Simulation summary

Task: estimate the rev-vdW-DF2 result for S substituting for one Rh atom at a depth of 1.2 Å in Rh(110) (sulfur relaxes away from the ideal site).
Answer: height of S above the clean surface's top atoms 0.71 Å, displacement of S from the lattice site 1.92 Å, distance from S to the nearest Rh 2.34 Å, Bader charge of S -0.34 e and largest displacement of a host atom 0.13 Å

Task: estimate the rev-vdW-DF2 result for subsurface interstitial S under the Si-terminated tetragonal MoSi2(112) surface (1.2 S atoms/nm², most stable site up to 2.15 Å deep) (remark: metastable, as a structure with a displaced host atom lies over 1 eV lower).
Answer: height of S above the clean surface's top atoms -1.86 Å, distance from S to the nearest Si 2.18 Å, distance from S to the nearest Mo 2.24 Å and Bader charge of S -1.39 e

Q: What does rev-vdW-DF2 give for the S/Ir(111) penetration TS (S areal density 1.7 nm⁻², path endpoints: lowest-energy sites on the surface and up to 2.15 Å below it)?
A: The height of S above the clean surface's top atoms is 0.09 Å, the distance from S to the nearest Ir is 2.13 Å and the Bader charge of S is -0.17 e.

Task: estimate the rev-vdW-DF2 result for the Al-terminated θ-CuAl2(001) surface with one Al atom at 2.3 Å depth replaced by S (sulfur relaxes away from the ideal site) (remark: metastable, as the impurity lies over 1 eV lower away from the site).
Answer: height of S above the clean surface's top atoms -1.47 Å, displacement of S from the lattice site 0.91 Å, distance from S to the nearest Al 2.42 Å, distance from S to the nearest Cu 2.48 Å, Bader charge of S -1.36 e and largest displacement of a host atom 0.52 Å

Task: estimate the rev-vdW-DF2 result for the Si-terminated tetragonal WSi2(112) surface with one Si atom at 0.5 Å depth replaced by S (sulfur relaxes away from the ideal site) (remark: metastable, as a structure with a displaced host atom lies lower).
Answer: height of S above the clean surface's top atoms 0.72 Å, displacement of S from the lattice site 1.64 Å, distance from S to the nearest Si 2.11 Å, distance from S to the nearest W 2.50 Å, Bader charge of S -0.99 e and largest displacement of a host atom 0.41 Å

Task: estimate the rev-vdW-DF2 result for S in place of one Ni atom in the top plane of the ferromagnetic Ni(100) surface (sulfur relaxes away from the ideal site).
Answer: height of S above the clean surface's top atoms 1.26 Å, displacement of S from the lattice site 2.19 Å, distance from S to the nearest Ni 2.13 Å, Bader charge of S -0.43 e, change in the slab's magnetic moment -1.4 μB and largest displacement of a host atom 0.09 Å

Q: What does rev-vdW-DF2 give for the Al3Ti(110) slab with one S atom substituted at the Ti site 1.3 Å below its Al-terminated surface (sulfur relaxes away from the ideal site) (remark: metastable, as the impurity lies lower away from the site)?
A: The height of S above the clean surface's top atoms is 0.41 Å, the displacement of S from the lattice site is 1.97 Å, the distance from S to the nearest Al is 2.32 Å, the Bader charge of S is -1.53 e and the largest displacement of a host atom is 0.32 Å.

Task: estimate the rev-vdW-DF2 result for S-doped Nb(110) (one substitutional S in the topmost layer) (sulfur relaxes away from the ideal site).
Answer: height of S above the clean surface's top atoms 0.54 Å, displacement of S from the lattice site 1.21 Å, distance from S to the nearest Nb 2.51 Å, Bader charge of S -1.11 e and largest displacement of a host atom 0.26 Å